Simulation summary

## cubic CsPbCl3
revPBE+D3 results
incompressibility: 22 GPa
expt.: bulk modulus 20.5 GPa (cubic perovskite, 323 K, adiabatic, from single-crystal constants, pulse ultrasonic elastic constants)

## EuB6 (space group Pm-3m)
vdW-DF2 results
incompressibility: 147 GPa
expt.: bulk modulus 167 GPa (single crystal, 200 K, ultrasonic)